Calculated properties

[transition-state theory on r²SCAN+rVV10] methyl-terminated amorphous SiO2 with residual OH (2.8 Si-CH3 and 1.4 OH per nm²), a model of SiOCH, bis(acetylacetonato)dicarbonylruthenium adsorbed on a full inhibitor layer of (dimethylamino)trimethylsilane (bound by SiMe3(NMe2) + H* → SiC3H9* + C2H7N; 0.7 per nm²), 10 Pa gas pressure, 1.45 nm² cell (remark: not checked against measurements; one patch of a glass that a learned potential made; the slab may have a lower form; with estimated vibrations): log10 of the equilibrium fractional coverage by the intact molecule, ignoring reactions (250 °C) = -6.5
[transition-state theory on HSE06-D3(BJ)//r²SCAN+rVV10] amorphous Si3N4 with 4.3×10¹⁴ cm⁻² NH2 and 4.3×10¹⁴ cm⁻² NH, MoO2Cl2 adsorbed on a full inhibitor layer of dichlorodimethylsilane (bound by SiMe2Cl2 + H* → SiC2H6Cl* + HCl; 2.6 per nm²), less one molecule per cell,, 10 Pa gas pressure, 1.16 nm² cell (remark: not checked against measurements; one patch of a glass that a learned potential made; the slab has a lower form; with estimated vibrations): log10 of the equilibrium fractional coverage by the intact molecule, ignoring reactions (400 °C) = -3.2
[transition-state theory on rev-vdW-DF2//r²SCAN+rVV10] bare W(110), bis(cyclopentadienyl)dimethylhafnium adsorbed on a full inhibitor layer of ethanol (bound by EtOH → C2H5O* + ½ H2; 6.7 per nm²), less one molecule per cell,, 1.48 nm² cell, gas at 10 Pa (remark: not checked against measurements; the reference layer relaxed to a lower form; with estimated vibrations): log10 of the equilibrium fractional coverage by the intact molecule, ignoring reactions (250 °C) = -9.4
[transition-state theory on optB88-vdW//r²SCAN+rVV10] bare Ru(0001), bis(ethylcyclopentadienyl)ruthenium adsorbed on a full inhibitor layer of diethyl disulfide (bound by Et2S2 → 2 C2H5S*; 2.5 per nm²), 1.57 nm² cell, gas at 10 Pa (remark: not checked against measurements; with estimated vibrations): log10 of the equilibrium fractional coverage by the intact molecule, ignoring reactions (250 °C) = -8.2
[transition-state theory on r²SCAN+rVV10] amorphous Al2O3 with 7.2 OH per 100 Å² of surface, tricarbonyl(cycloheptatriene)molybdenum adsorbed on a full inhibitor layer of acetylacetone (enol) (bound by Hacac + OH* → C5H7O2* + H2O; 3.6 per nm²), 10 Pa gas pressure, 1.11 nm² cell (remark: not checked against measurements; one patch of a glass that a learned potential made; the slab has a lower form; with estimated vibrations): log10 of the equilibrium fractional coverage by the intact molecule, ignoring reactions (250 °C) = -8.2
[transition-state theory on optB88-vdW//r²SCAN+rVV10] pristine (100) surface of TiN, (benzene)(1,3-cyclohexadiene)ruthenium adsorbed on a full inhibitor layer of acetic acid (bound by AcOH → C2H3O2* + ½ H2; 5.6 per nm²), less one molecule per cell,, 10 Pa gas pressure, 1.78 nm² cell (remark: not checked against measurements; its electronic state is in doubt; with estimated vibrations): log10 of the equilibrium fractional coverage by the intact molecule, ignoring reactions (250 °C) = -3.0